Formula & Case & Functional & Remark & Result \\
\hline
gaseous Rh(O2CH)2 & name: bis(formato)rhodium & ωB97M-V//ωB97X-D3(BJ) & - & Rh 4d AO contribution to the excess-electron MO (optimized anion) 82 %; Rh 5s AO contribution to the excess-electron MO (optimized anion) 14 %; root-mean-square (RMS) radius of the orbital occupied by the extra electron in the geometry-optimized anion 1.3 Å \\
gaseous RhFCl2 & name: dichlorofluororhodium & ωB97M-V//ωB97X-D3(BJ) & a ground state's spin is unsure & Rh 4d AO contribution to the excess-electron MO (optimized anion) 72 %; Cl 3p AO contribution to the excess-electron MO (optimized anion) 28 %; root-mean-square (RMS) radius of the orbital occupied by the extra electron in the geometry-optimized anion 1.6 Å \\
gaseous Rh(MeCp)(cod) & name: (1,5-cyclooctadiene)(methylcyclopentadienyl)rhodium & ωB97M-V//ωB97X-D3(BJ) & the ion is at best metastable & Rh 4d AO contribution to the excess-electron MO (optimized anion) 51 %; C 2p AO contribution to the excess-electron MO (optimized anion) 41 %; root-mean-square (RMS) radius of the orbital occupied by the extra electron in the geometry-optimized anion 2.1 Å \\
gaseous Rh(Me-amd)(CO)2 & name: dicarbonyl(N,N'-dimethylacetamidinato)rhodium & ωB97M-V//ωB97X-D3(BJ) & - & Rh 4d AO contribution to the excess-electron MO (optimized anion) 32 %; C 2p AO contribution to the excess-electron MO (optimized anion) 29 %; O 2p AO contribution to the excess-electron MO (optimized anion) 11 %; C 2s AO contribution to the excess-electron MO (optimized anion) 10 %; N 2p AO contribution to the excess-electron MO (optimized anion) 5 %; proportion of the additional electron's orbital in the relaxed negative ion not described by the free atoms' occupied shells 8 % \\
gaseous RhF3 & name: rhodium trifluoride & ωB97M-V//ωB97X-D3(BJ) & a ground state's spin is unsure & Rh 4d AO contribution to the excess-electron MO (optimized anion) 75 %; F 2p AO contribution to the excess-electron MO (optimized anion) 21 %; root-mean-square (RMS) radius of the orbital occupied by the extra electron in the geometry-optimized anion 1.2 Å \\
gaseous RhF4 & name: rhodium tetrafluoride & ωB97M-V//ωB97X-D3(BJ) & - & Rh 4d AO contribution to the excess-electron MO (optimized anion) 70 %; F 2p AO contribution to the excess-electron MO (optimized anion) 29 %; root-mean-square (RMS) radius of the orbital occupied by the extra electron in the geometry-optimized anion 1.3 Å \\
gaseous Rh(NH2)2 & name: diamidorhodium & ωB97M-V//ωB97X-D3(BJ) & a ground state's spin is unsure & Rh 4d AO contribution to the excess-electron MO (optimized anion) 56 %; N 2p AO contribution to the excess-electron MO (optimized anion) 42 %; root-mean-square (RMS) radius of the orbital occupied by the extra electron in the geometry-optimized anion 1.7 Å \\
gaseous Rh(acac)(CO) & name: (acetylacetonato)(carbonyl)rhodium & ωB97M-V//ωB97X-D3(BJ) & - & Rh 4d AO contribution to the excess-electron MO (optimized anion) 63 %; Rh 5s AO contribution to the excess-electron MO (optimized anion) 16 %; O 2p AO contribution to the excess-electron MO (optimized anion) 9 %; C 2p AO contribution to the excess-electron MO (optimized anion) 4 %; root-mean-square (RMS) radius of the orbital occupied by the extra electron in the geometry-optimized anion 1.6 Å \\